Within DFT-r2SCAN, ThBC2P in C2 is found to have a crystal density of 6.25 g/cm^3, an atomization energy per atom of 6.75 eV atom⁻¹ and a density of states at the Fermi level of 0.019 per eV per atom.